First-principles data

Tb6CrTe2 (space group P-62m), (10-10) face by r2SCAN -> electron work function 3.01 eV
Sr2Y2O5 (space group Pbam) by PET-MAD, harmonic, on a structure that the potential relaxed and DFT didn't -> wavenumber of the lowest-lying q = 0 optical phonon computed with an ML potential (negative for an unstable mode) 55 cm⁻¹, ω_max(Γ) (MLIP, no LO-TO splitting) 584 cm⁻¹, minimum phonon frequency over cell-doubling q-points with a machine-learned interatomic potential (negative values denote imaginary frequencies) 33 cm⁻¹, largest imaginary phonon frequency from a machine-learning potential (given as negative, 0 if none) 0 cm⁻¹, highest phonon frequency from a machine-learned interatomic potential 593 cm⁻¹, first moment of the normalised phonon DOS from a machine-learned potential 272 cm⁻¹
Ba4Tc3O12 (space group R-3m), (0001) face by PBEsol -> surface formation energy 0.47 J m⁻²
Hf4Fe7Co (space group P-3m1) by r2SCAN -> V/N 14.5 Å³/atom
LaNbO (space group P-1) by r2SCAN -> magnetic moment per atom 0.00 μB/atom
Hf3In2Ga (space group Pmm2) by r2SCAN -> V/N 20.3 Å³/atom
AgScMoO5 (space group I4/mmm) by r2SCAN -> computed Eg^dir 2.00 eV
VCoSi (space group Pnma) by r2SCAN -> rigidity modulus 122 GPa, Young's modulus 302 GPa